Calculated properties

compound, space group, functional, magnetization M [μB/atom]
CdInSnMoO6, R3, r²SCAN+U, 0.00
orthorhombic NaFe2O5, "Cmcm, #63", DFT (r2SCAN), 0.00
orthorhombic Mn3Pd2, "Immm, #71", DFT (r2SCAN), 0.00
hexagonal Y2BiCl, "P6_3/mmc, #194", DFT (r2SCAN), 0.00
CuAl2PN4, I-42m, r²SCANh, 0.00
trigonal Ba3MnTa2O9, "P-3m1, #164", r²SCAN+U, 0.00
rhombohedral Sr2LaO3, "R-3m, #166", DFT (r2SCAN), 0.00
LaCu5Si, I4/mcm, DFT (r2SCAN), 0.00